Computed values

Within r²SCAN+rVV10, a single W adatom on 2 ML pseudomorphic Cu/W(110) (remark: this method missed its lab check on metal adatoms; probably depends on the cell's size; functionals disagree on its spin; the added element's arrangement is assumed; one such structure, met by chance) is found to have an E_ads (free-atom reference) after it has entered or rearranged the surface of -7.804 eV.

Within DFT (PBEsol), an isolated Fe adatom at the B-type step (triangular microfacet) on Hf(0001) (remark: the same calculation in r2SCAN+rVV10 missed its lab check on metal adatoms; functionals disagree on its spin; one such structure, met by chance) is found to have an E_ads (free-atom reference) after it has entered or rearranged the surface of -5.892 eV.

Within r²SCAN+rVV10, an Os monomer on Cu(110) (remark: this method missed its lab check on metal adatoms; one such structure, met by chance) is found to have an E_ads (free-atom reference) after it has entered or rearranged the surface of -5.696 eV.

a lone Ru adatom on an octahedrally coordinated (1T) PtS2 monolayer was studied in r²SCAN+rVV10 (remark: this method missed its lab check on metal adatoms; a lower site may have been missed; functionals disagree on its spin; one such structure, met by chance), where its E_ads (free-atom reference) after it has entered or rearranged the surface equals -3.861 eV.